HSE06 run on 4H-silicon carbide, nearest-neighbor B_Si–Cl_C pair, 4H polytype, charge +1, spin 1/2, on the hexagonal site of C and the quasi-cubic site of Si, about C1 symmetry, nucleus: Si with 4 C at 1.87 to 1.90 Å, 3.14 Å from the atom with the most spin (remark: rough, as it's sensitive to the k-mesh; the isotropic part lacks core polarization) finished: Si-29 contact hyperfine constant = -23.6 MHz, ²⁹Si anisotropic hyperfine parameter b (with A∥ = a + 2b) = -1.20 MHz